First-principles data

We ran hybrid DFT (HSE06) on Ba3Nb2Tc2O12 [Pn-3m, cubic] and found that its net spin moment is 0.0 μB/atom.
We ran DFT (r2SCAN) on ScAlSiO5 [Pbca, orthorhombic] and found that its net spin moment is 0.0 μB/atom.
We ran r²SCAN+rVV10 on Mn2GeSe5 [P-1, triclinic] and found that its maximum local magnetic moment is 3.95 Bohr magnetons, its net magnetization is 0.52 T, its abs(P(EF)) is 88 % and its lowest energy among non-FM spin configurations, referenced to FM is 20 meV per magnetic atom.
We ran r²SCAN+U on MgMn2MoO6 [Ibca, orthorhombic] and found that its volume per atom is 11 Å³ per atom.
When CaZn3S4 [Pmn2_1, orthorhombic] is calculated with DFT (r2SCAN), the formation enthalpy is -1.3 eV per atom.
We ran r²SCAN+rVV10 on NiSe4 [P2_1/c, monoclinic] and found that its net spin moment is 0.0 μB/atom.
We ran DFT (r2SCAN) on Tl2RaGeTe4 [P2_1/c, monoclinic] and found that its K0 is 16 GPa.
We ran DFT (r2SCAN) on CuMgOF2 [P1] and found that its calculated Eg (direct) is 0.77 eV.
When Hf8N7 [P-3m1, trigonal] is calculated with DFT (r2SCAN), the net spin moment is 0.0 μB/atom.
We ran DFT (r2SCAN) on PbTcO3 [R-3c, rhombohedral] and found that its ρ is 9.29 g/cm³, its energy relative to competing phases is 13 meV/atom and its E_coh is 5.02 eV per atom.
We ran r²SCAN+U on Cu3FeGa2Rh2O9 [P-6m2] and found that its calculated Eg (direct) is 0.84 eV.
When MgAl4Sb5 [I-4, tetragonal] (temperature: melting, phases: both) is calculated with ab initio molecular dynamics (r²SCAN, at a learned potential's melting point) (remark: with its light atoms made heavier), the mean atomic D_liq at the calculated Tm (ab initio MD) is 4.8 10⁻⁵ cm²/s.
When Mg2Cr2S5 [Pmm2, orthorhombic] is calculated with r²SCAN+rVV10, the formation enthalpy is -1.3 eV per atom.
We ran DFT (r2SCAN) on NaMgSi3N5 [P2_1, monoclinic] and found that its modulus of elasticity in shear is 112 GPa and its Young's modulus E is 279 GPa.
When BaBiMnFeO5 [P4/nmm, tetragonal] is calculated with r²SCAN+U, the volume per atom is 14 Å³ per atom.
We ran r²SCAN+rVV10 on the Cu2AuAsS4 (1 1 1) surface [I-42m, tetragonal] and found that its γ_surf is 0.4 J m⁻².